DFT results

| Compound | Space group | Case | Theory | Free-carrier plasma frequency ω_p [eV] |
|---|---|---|---|---|
| Lu2Au | Pnma, No. 62 | - | r²SCAN, from the optical spectrum | 2.27 |
| Ba2CaHg | P4/mmm, No. 123 | - | r²SCAN, from the optical spectrum | 3.16 |
| CeMg2Si2-type BaPd2As2 | - | - | r²SCAN+rVV10, from the optical spectrum | 4.27 |
| YThS2 | R-3m | wavelength: 633, thickness: 10 | PBEsol, from the optical spectrum | 5.96 |
| SrMg2Pt | Cmcm | - | r²SCAN, from the optical spectrum | 4.28 |
| TiTa2S6 | P-31m, No. 162 | - | r²SCAN, from the optical spectrum | 3.80 |
| BaNbS3 | P63/mmc, No. 194 | - | r²SCAN+rVV10, from the optical spectrum | 2.24 |
| CaAgI | P-3m1 | - | r²SCAN+rVV10, from the optical spectrum | 2.99 |
| Sr2AlSn5 | P4/mmm, No. 123 | - | r²SCAN, from the optical spectrum | 6.33 |
| SrPd2Ga | R-3m | wavelength: 800, thickness: 10 | PBEsol, from the optical spectrum | 5.85 |
| LiMgGa2 | I4/mmm, No. 139 | - | r²SCAN, from the optical spectrum | 8.89 |
| TiTaS4 | P2/m, No. 10 | - | r²SCAN, from the optical spectrum | 3.43 |
| Pd2HgPb | Fm-3m, No. 225 | - | r²SCAN, from the optical spectrum | 6.48 |
| BaPt2Al2 | P4/nmm, No. 129 | wavelength: 633, thickness: 10 | PBEsol, from the optical spectrum | 4.70 |
| BaPtAl | P213, No. 198 | - | r²SCAN, from the optical spectrum | 3.08 |
| YGa | Cmcm, No. 63 | - | r²SCAN+rVV10, from the optical spectrum | 3.26 |
| YTe2 | P4/nmm, No. 129 | - | r²SCAN, from the optical spectrum | 4.95 |
| PbW2O2Cl6 | Immm, No. 71 | - | r²SCAN+rVV10, from the optical spectrum | 2.87 |
| ZrFe2Si2 | I4/mmm, No. 139 | - | r²SCAN, from the optical spectrum | 2.88 |
| Sr4NiAu | Pmc21, No. 26 | - | r²SCAN, from the optical spectrum | 2.16 |
| Ir6GeP2 | I4/mmm, No. 139 | - | r²SCAN, from the optical spectrum | 7.79 |
| PbBiPo | P4/nmm | wavelength: 250, thickness: 10 | r²SCAN, from the optical spectrum | 5.94 |
| cubic Laves phase NaAu2 | - | - | r²SCAN, from the optical spectrum | 5.81 |
| Mg2Cd | I4/mmm, No. 139 | wavelength: 633, thickness: 10 | PBEsol, from the optical spectrum | 8.52 |